[r2SCAN+rVV10] low-cristobalite SiO2(101) with 4.9 single silanol groups per square nanometre, reaction O-Sb(NMe2)2* + H2S → O-Sb(NMe2)(SH)* + HNMe2 (co-reactant's ligand exchange; following O-H* + Sb(NMe2)3 → O-Sb(NMe2)2* + HNMe2; the grafted Sb is bonded to one O of the surface), 1.63 nm² slab cell: length of the new Sb-S bond in the product = 2.44 Å